PBEsol predicts that the band of the bend of NH bonded to three Al (the 4th highest in wavenumber of 4 such; one mode per cell) at the reacting site after the step N-H* + SiMe3(NMe2) → N-SiMe3* + HNMe2 on AlN(10-10), with one NH2 on each top Al and one H on each top N (0.9 nm² cell) (remark: not checked against measurements; the product may have lower forms; rough, from few k-points) has an infrared intensity (per cell, summed over both in-plane directions) of 270 km/mol.
r²SCAN-D4//ωB97X-D3(BJ) gives the gas-phase dissociative ionization e⁻ + MoCp(OMe) → Mo(OMe) + Cp⁺ + 2 e⁻ (remark: not checked against measurements) a thermochemical threshold energy at 0 K of 12.07 eV.
r²SCAN+rVV10 predicts that the reaction Ru(EtCp)2 → C14H17Ru* + H* (by C-H scission; Ru(EtCp)2 = bis(ethylcyclopentadienyl)ruthenium) at a full inhibitor layer of 1,3-dimethylimidazol-2-ylidene (bound by IMe → C5H7N2* + ½ H2; 3.4 per nm²) on clean Cu(111) surface (surface cell area 1.48 nm²) (remark: not checked against measurements; the inhibitors move aside, over an unknown barrier) has a reaction energy (from the separated reactants to the adsorbed products) of 1.18 eV.
scalar-relativistic LDA predicts that an isolated pair of neutral Mg and V atoms (lowest electronic state found, relative to the separate atoms) (remark: not checked against measurements) has an interaction energy (1 Å apart) of 62.91 eV, an interaction energy (1.1 Å apart) of 40.44 eV, an interaction energy (1.2 Å apart) of 26.33 eV, an interaction energy (1.3 Å apart) of 17.42 eV, an interaction energy (1.4 Å apart) of 11.70 eV and an interaction energy (1.5 Å apart) of 7.952 eV.
PBEsol on r²SCAN geometries gives the γ-line for a rigid shift of 1/2[1-10] on the (110) plane of SiC in F-43m (remark: not checked against measurements) a unstable stacking fault energy (relaxed only along the normal) of 4879 mJ/m².
rev-vdW-DF2 predicts that the decomposition of adsorbed SiH2N(C(CH3)(NCH3))(CH3) to adsorbed SiHN(C(CH3)(NCH3))(CH3) and adsorbed H over Co(0001) (remark: not checked against measurements) has a reaction energy (each species adsorbed separately) of -0.16 eV.
r²SCAN gives wurtzite-structure AlN with 8.33% of its cation sites occupied by Nd (stress-free, Al44Nd4N48 SQS supercell, one configuration, monodomain) (remark: the same calculation in r2SCAN+rVV10 missed its lab check) a piezoelectric constant d33 of 6.0 pm/V, a piezoelectric constant d31 of -2.6 pm/V, a piezoelectric constant d15 of -3.6 pm/V and a piezoelectric constant d33,f of a clamped film (along c) of 4.34 pm/V.
r²SCAN+rVV10 gives the band of the symmetric C-H stretch of CH3 bonded to Si (one mode per cell) at the reacting site after the step N-H* + SiMe2(NMe2)2 → N-SiMe(NMe2)2* + CH4 on β-Si3N4(0001) with 6.0 NH2 and 6.0 NH per nm² (1.5 nm² cell) (remark: the product may have lower forms) a mean length of the stretching bonds of 1.095 Å and a Cartesian force constant between the bond's two atoms (along the bond) of 29.9 eV/Å².
ωB97X-D3(BJ) predicts that gaseous SOBr (name: bromooxosulfur) has a zero-point energy of 0.119 eV.
r²SCAN+rVV10 gives one strontium atom on free-standing graphene with a double vacancy whose 4 edge atoms are replaced by nitrogen (TS for passing through the sheet) a distance from the sheet's mid-plane of 0.00 Å, a Bader charge of Sr of 1.59 e, a Hirshfeld moment of Sr of 0.00 μB, a net spin moment of 0 μB, a shortest Sr-N distance of 2.26 Å and a shortest Sr-C distance of 2.73 Å.
rev-vdW-DF2 gives cyclo[CH2CHCHCHCHCH] adsorbed on Ru/Si-terminated CsCl-type RuSi(110) (remark: this method missed its lab check) a formation energy (against CH4(g) and H2(g)) of 5.40 eV.
scalar-relativistic CCSD(T) predicts that an isolated He⁰–Sc⁰ atom pair (head-on impact, CM-frame energies, lowest electronic state obtained) (remark: not checked against measurements) has a distance of closest approach (at 1000 eV) of 0.2065 Å and a distance of closest approach (at 3000 eV) of 0.1055 Å.
r²SCAN + a Boltzmann size-effect model predicts that Al3Ir in P6_3/mmc (J ⟂ [-12-10] within the (10-10) surface plane, single crystal, Fuchs-Sondheimer-type diffuse surfaces with p = 0) (remark: not checked against measurements; its bulk resistivity comes from a calculation that missed its lab check; the lattice has imaginary phonons at 295 K in one or more functionals) has a thin-film resistivity at 295 K (5 nm thick) of 65.1 μΩ cm, a thin-film resistivity at 295 K (10 nm thick) of 51.8 μΩ cm and a thin-film resistivity at 295 K (20 nm thick) of 42.8 μΩ cm.
B2GP-PLYP-D3(BJ)//ωB97X-D3(BJ) gives gaseous InCl(OEt) (name: chloro(ethoxo)indium) (remark: not checked against measurements) a vertical ionization energy of 8.47 eV, a vertical electron affinity of 2.32 eV, an adiabatic electron affinity of 3.00 eV and an anion vertical detachment energy of 3.43 eV.
LDA predicts that the perovskite phase of BaZrO3 (I4/mcm phase, no external stress, a ≤ b ≤ c in pseudocubic notation) (remark: not checked against measurements) has a mean bond angle at the anions that join octahedra of 171.7 degrees.
HSE06 gives a Mg vacancy defect (VMg) in periclase (MgO) (charge 0, spin 1, about D4h symmetry, nucleus: Mg with 6 O at 2.01 to 2.23 Å, 2.23 Å from the atom with the most spin, mean of 2 alike) (remark: HSE06, which gave the structure, may spread the hole too far; the isotropic part lacks core polarization) a principal ²⁵Mg hyperfine value (smallest in size) of 1.94 MHz, a principal ²⁵Mg hyperfine value (middle in size) of 3.23 MHz and a principal ²⁵Mg hyperfine value (largest in size) of 3.23 MHz.